{"formula": "CrB-type scandium monosilicide", "case": "(111) surface plane", "xc": "r²SCAN+rVV10", "workfunction [eV]": 4.15}
{"formula": "half-Heusler NiZnSb", "xc": "GGA-PBEsol", "magnetization M [μB per atom]": 0.00}
{"formula": "ScCoSn", "sg": "Pnma", "case": "(210) surface plane", "xc": "r²SCAN", "surface energy per unit area [J/m^2]": 1.40}
{"formula": "scandium zirconate", "sg": "P-1", "case": "(112) surface plane", "xc": "band alignment in G0W0 (on r²SCAN's bands)", "ionisation potential of the most stable crystal face from one-shot GW [eV]": 8.08, "E_vac − E_CBM (G0W0, most stable face) [eV]": 1.65}
{"formula": "PbZnB2O5", "sg": "C2", "xc": "DD-r²SCANH with spin-orbit coupling", "DD-r²SCANH direct–fundamental gap difference E_g,dir − E_g [eV]": 0.28}
{"formula": "MnCoCuGe2", "sg": "Pmma", "xc": "r²SCAN", "rigidity modulus [GPa]": 73, "Young's modulus [GPa]": 186}
{"formula": "Ta2Mn3Ir", "sg": "R-3m", "xc": "r²SCAN", "rigidity modulus [GPa]": 117, "Young's modulus [GPa]": 289}
{"formula": "Mn4Co3", "sg": "R-3", "case": "(12-32) surface plane", "xc": "r²SCAN", "surface energy per unit area [J/m^2]": 2.43}
{"formula": "barium hexafluoroantimonate", "sg": "P-1", "xc": "HSE", "calculated E_g^dir [eV]": 7.38, "calculated fundamental gap including spin–orbit effects [eV]": 7.39}
{"formula": "Cu5Al5Pb2", "sg": "Cmmm", "xc": "r²SCAN", "calculated bandgap [eV]": 0.00}
{"formula": "Mn8Si", "sg": "Fmm2", "case": "(001) surface plane", "xc": "RPBE", "remark": "relaxed again to a volume 10% smaller than its try's", "E_ads(O) from RPBE [eV]": -1.409}
{"formula": "TaSi15B8P8", "sg": "C2", "case": "(11-1) surface plane", "xc": "r²SCAN", "remark": "may be polar", "surface energy per unit area [J/m^2]": 1.59}
{"formula": "Ga2TeSe2", "sg": "Cc", "xc": "r²SCAN+rVV10", "density [g/cc]": 5.29, "energy above the lowest-energy combination of other phases [meV per atom]": 31, "cohesive energy E_c [eV/atom]": 3.35}
{"formula": "ZrCoSi", "sg": "Pnma", "xc": "r²SCAN", "bulk modulus [GPa]": 165}
{"formula": "YbVO3", "sg": "P-1", "xc": "r²SCAN+U", "magnetization M [μB per atom]": 0.20}
{"formula": "La2GaN3", "sg": "C2/c", "xc": "HSE", "calculated E_g^dir [eV]": 2.78, "calculated fundamental gap including spin–orbit effects [eV]": 2.63}
{"formula": "In16Te8Se15S", "sg": "Cm", "xc": "HSEsol", "calculated bandgap [eV]": 2.20}
{"formula": "orthorhombic germanium(II) selenide", "xc": "the study of doping limits (r²SCAN+rVV10, against HSE06's band edges)", "n-type Fermi-level limit below E_C [eV]": 0.46}
{"formula": "Ag2ZnIn2S5", "sg": "C2", "xc": "HSE", "calculated E_g^dir [eV]": 1.59, "calculated fundamental gap including spin–orbit effects [eV]": 1.58, "density [g/cc]": 4.69, "energy above the lowest-energy combination of other phases [meV per atom]": 20}
{"formula": "La5Bi2Sb2", "sg": "C2/m", "xc": "r²SCAN+rVV10", "volume per atom [Å³/atom]": 38.1}
{"formula": "BiSc3Te2", "sg": "Immm", "xc": "GGA-PBEsol", "formation energy per atom [eV/atom]": -1.03}
{"formula": "Ga2AlAsTe3", "sg": "Cm", "xc": "HSE", "calculated bandgap [eV]": 0.77}
{"formula": "Al15Ge16SbO48", "sg": "P312", "xc": "r²SCAN", "rigidity modulus [GPa]": 65, "Young's modulus [GPa]": 168}
{"formula": "C", "sg": "Immm", "case": "(011) surface", "xc": "band alignment in G0W0 (on r²SCAN's bands)", "ionisation potential of the most stable crystal face from one-shot GW [eV]": 6.07, "electron affinity from one-shot GW [eV]": 4.30, "measured": "C (diamond, Fd-3m): electron affinity = -1.3 eV (single crystal, hydrogen-terminated surface, not bare); C60 (Fm-3m): ionisation energy = 6.17 eV (threshold value)"}